Simulation summary

LAK on r2SCAN geometries gives a Zn atom (bonded to 4 O; 3.91 Å from the defect) at interstitial H (charge -1; as H on metal; nearest metals In at 1.9 Å, In at 2.1 Å, Ga at 3.1 Å, Zn at 3.3 Å and Zn at 3.5 Å) in low-density a-InGaZnO4 (ρ = 5.24 g/cm³) (remark: such values missed their lab check; a learned potential made the glass; usually not the lowest form at this charge) a ⁶⁷Zn quadrupole coupling C_Q (eQV_zz/h) of 23.2 MHz.